DyMg2Rh3 (I4/mmm) by phonons alone in r²SCAN, at 300 K → electron λ_mfp (300 K, r2SCAN) 15.7 nm
TlAlGeSiO6 (I41/a), (100) surface by r2SCAN meta-GGA → E_vac − E_VBM 6.29 eV
HgCd2BeTe4 (P-4m2) by r²SCAN with spin-orbit coupling → Rashba character of the spin texture around the conduction band minimum in r²SCAN 0.00 %, uniaxial spin fraction at the CB edge (r2SCAN) 50 %, overall uniaxial spin fraction at the conduction band minimum in r²SCAN 50 %, valence-band-edge valley splitting calculated with r²SCAN 0.000 meV
ordered WSe1.5S0.5 (P6_3/mmc), (0001)-oriented surface by r²SCAN+rVV10 → E_vac − E_VBM 5.28 eV
Zn8(NH2)8ClF7 (P1) by r2SCAN meta-GGA → mass per unit volume 2.70 g/cm^3, decomposition energy (negative if stable) 25 meV per atom, energy of cohesion 3.35 eV/atom
Sc4AsSe3 (I4/mmm) by GGA-PBEsol → line resistivity at 8 nm linewidth and 300 K (square cross-section) 29.8 μΩ·cm
KLi4Mg2Bi2Sb (R3m) by HSE06+D3 → average volume per atom 22.6 Å3/atom
InGa5N6 (P31m), temperature: 300 by Boltzmann equation in PET-MAD, on a structure that the potential relaxed and DFT didn't → proportion of lattice thermal conductivity due to interband phonon tunnelling at 300 K (Boltzmann transport, machine-learned interatomic potential) 0.25 %, relative weight of the four-phonon channel in the scattering of phonons that carry heat, from MLIP-based Boltzmann transport at 300 K 3.9 %, phonon mean-free-path at a normalised accumulated thermal conductivity of 0.5 at 300 K (Peierls–Boltzmann equation, ML interatomic potential) 316.5 nm, a-axis lattice thermal conductivity at 300 K (BTE, machine-learned potential) 80.22 W/(m·K), lattice thermal conductivity along the b axis at 300 K from the Boltzmann transport equation with a machine-learning potential 80.22 W/(m·K), lattice thermal conductivity along [001] at 300 K obtained by solving the BTE with MLIP force constants 89.16 W/(m·K)
Zn2AuGaTe4 (I-42m), temperature: 300 by r2SCAN meta-GGA → lattice thermal conductivity κ_L in the c direction at 300 K from the phonon BTE with the r2SCAN functional 1.25 W/(m·K)
Pt3Se4 (R-3m) by r2SCAN meta-GGA → Fermi velocity (RMS average) 6.21 10⁵ m/s, ħω_p,a 4.51 eV, plasma frequency for light polarized along b 4.51 eV, Drude plasma frequency for E ∥ c 2.72 eV
VW6O12 (R3), temperature: 300, grain: 50 by r2SCAN meta-GGA → proportion of heat-carrying phonon scattering due to four-phonon interactions in an r2SCAN BTE calculation at 300 K 1.9 %, κ-weighted median phonon MFP (r2SCAN, BTE, 300 K) 170.2 nm
ScNbO4 (P2_1), wavelength: 193 by HSE06 with independent particles → HSE06 absorption coefficient at 193 nm 83.17 per μm, electronic dielectric constant ε_∞ (HSE06, IPA) 4.48, Abbe value based on the HSE06 electronic structure 27.3
MgGe2B12 (C2/m) by r²SCAN+rVV10 → average volume per atom 9.6 Å3/atom
CoNiGa8 (Pm-3m) by a learned potential, harmonic, on a structure that the potential relaxed and DFT didn't → minimum optical mode frequency at Γ from a machine-learning force field (MLFF, imaginary modes negative) -15 cm^-1, ML-potential frequency of the top Gamma-point phonon excluding the LO shift 298 cm^-1, phonon ω_min over cell-doubling q (ML potential, < 0 if imaginary) -44 cm^-1, frequency of the most unstable phonon mode with a machine-learned interatomic potential (negative, or 0 if all modes are stable) -44 cm^-1, highest phonon frequency from a machine-learned interatomic potential 298 cm^-1
PbSn5O12 (Cmmm), wavelength: 380, thickness: 2000, diameter: 50, bias: 3, gap: HSE06, bands: semilocal by AMSET (on r²SCAN's bands) → electron mobility (μ_e) in the PD 295.3 cm2/V·s, μ_h (photodiode) 12.7 cm2/V·s
Hf2(CN2)N2 (P-3m1) by r2SCAN meta-GGA → static dielectric constant 17.3
Mg2Be2Ta2O9 (P-3c1), temperature: 300 by Boltzmann equation in PET-MAD, on a structure that the potential relaxed and DFT didn't → average κ_L at 300 K (MLIP, BTE) 5.12 W/(m·K), isotopically pure mean κ_L at 300 K (MLIP, BTE) 5.27 W/(m·K), average phonon linewidth as a percentage of frequency at 300 K from a BTE calculation with a machine learning potential (MLP) 1.88 %, proportion of lattice thermal conductivity due to interband phonon tunnelling at 300 K (Boltzmann transport, machine-learned interatomic potential) 11.84 %, relative weight of the four-phonon channel in the scattering of phonons that carry heat, from MLIP-based Boltzmann transport at 300 K 7.3 %, phonon mean-free-path at a normalised accumulated thermal conductivity of 0.5 at 300 K (Peierls–Boltzmann equation, ML interatomic potential) 26.6 nm
ScTiN2 (R-3m), spin-orbit: if heavy by r2SCAN meta-GGA → phonon-limited resistivity at 300 K along the most conductive direction (r2SCAN, with any spin-orbit correction) 14.61 μΩ·cm, maximum-to-minimum directional resistivity ratio from r2SCAN with any spin-orbit coupling correction 1.07, phonon-limited electrical resistivity at 77 K from the Ziman formula 0.74 μΩ·cm, (1/ρ)(dρ/dT) of the phonon-limited resistivity at 300 K in r2SCAN with any SOC correction 0.489 % per K, r2SCAN Drude scattering time τ of electrons at 300 K, including any SOC correction 9.7 fs, unscreened plasma frequency (r2SCAN, spin-orbit corrected where applicable) 5.74 eV
CoGe2 (Fm-3m) by GGA-PBEsol → modulus of rigidity 41 GPa, Young's modulus 113 GPa
Nb12GaGe3 (Fm-3), (110) surface by r2SCAN meta-GGA → specific surface energy 2.07 J/m2
KBO2 (R-3c) by HSE06 hybrid DFT → calculated lowest direct bandgap 5.98 eV
Sc2TaPt9 (P4/mmm) by r2SCAN meta-GGA → net magnetic moment μ 0.00 Bohr magnetons per atom
Ta2Ru4ZnSn (P4/mmm), (100)-oriented surface by r2SCAN meta-GGA → specific surface energy 2.48 J/m2
KTa(BO3)2 (R-3c), NSP calculation by r2SCAN meta-GGA → mass per unit volume 4.46 g/cm^3, energy of cohesion 6.59 eV/atom
Li4ZnGa2 (R-3m) by r2SCAN meta-GGA → average volume per atom 14.7 Å3/atom
InAlAs2 (R3m), (11-20) surface by r²SCAN+rVV10 → specific surface energy 0.77 J/m2
CaZr4As5 (R-3m) by r2SCAN meta-GGA → net magnetic moment μ 0.00 Bohr magnetons per atom
LaBi2 (C2/m) by r2SCAN meta-GGA → average volume per atom 32.7 Å3/atom
NaCu2AsSe4 (I-42m) by HSE06 hybrid DFT → calculated lowest direct bandgap 1.25 eV
CsRbKSb (F-43m) by HSE06 hybrid DFT → calculated band gap E_g 1.68 eV
Zn2GeSiAs4 (I-4), temperature: 300, bands: hse06, carriers: electrons, doping: 19 by r²SCAN's bands fitted to HSE06's (with spin-orbit coupling) → electronic band gap used (HSE06 hybrid functional, spin-orbit effects included) 1.35 eV
TiSe2S (P21/m), carriers: both by HSE06 hybrid DFT → HSE06 minimum same-k energy spacing from the lowest conduction band to the next near the conduction band minimum (up to 5 eV) 0.17 eV, smallest eigenvalue of the HSE06 hole effective mass tensor 0.45 m0, m_h* in the heaviest direction (HSE06) 14.74 m0, assured hole density-of-states effective mass (HSE06) 2.08 m0, p-type Fermi surface complexity factor calculated with the HSE06 hybrid functional 3.6, assured hole Fermi surface complexity factor (HSE06) 3.6